Task: estimate the PBEsol ΔSCF on HSE06 geometries result for a Si atom (bonded to 4 O at 1.62 to 1.63 Å; 5.8 Å into the amorphous SiO2 from the interface) in a stack of SiO2 on Si(001) under 1.5% biaxial tension (remark: atoms' shifts narrowly missed their lab check; one small model of the interface; the frozen core made Si's shifts 12% too large in test molecules; includes this model's interface dipole).
Answer: ΔBE(Si 2p) vs. the mean in the Si interior 3.88 eV, Si 2p binding-energy shift in the initial-state approximation, referenced to the mean line inside the silicon 1.50 eV and final-state (relaxation) component of the Si 2p chemical shift referenced to the mean peak position inside the silicon 2.38 eV

Q: What does RPBE//rev-vdW-DF2 give for Co(cyclo[C(CHCH3)CHCHCHCH])(EtCp) adsorbed on Si-terminated CoSi2(111) (remark: the same calculation in rev-vdW-DF2 missed its lab check)?
A: The formation energy, ΔE$_{form}$, using solid Co, CH$_{4}$ gas and H$_{2}$ gas as references is 16.56 eV.

Q: What does HSE06 on r2SCAN+rVV10 geometries give for a bilayer of WSSe (S-W-Se from the bottom) on MoSSe (S-Mo-Se from the bottom) in AbA CbC stacking (stacking listed bottom to top, anions in uppercase, layers strained to a common in-plane lattice constant) (remark: not checked against measurements)?
A: The computed VBM–CBM gap is 1.61 eV.

Q: What does PBE0-D3(BJ) on r2SCAN+rVV10 geometries give for one Xe atom in amorphous hydrogenated silicon carbide (a-SiC:H) containing 42 at.% hydrogen (Si$_{40}$C$_{44}$H$_{60}$ model) (passing through the bottleneck of one cell (ring of 10 Si and 10 C), centred 1.31 Å from the nearest atom of the undeformed glass, tightest contact Xe to H at 2.27 Å) (remark: not checked against measurements; the glass is a bond-switching model)?
A: The overall permeation barrier along the optimal minimum-energy path (MEP) through the glass, referenced to the isolated gas species is 3.33 eV and the bottleneck energy of the easiest diffusion path through the glass, relative to the most stable site is 3.80 eV.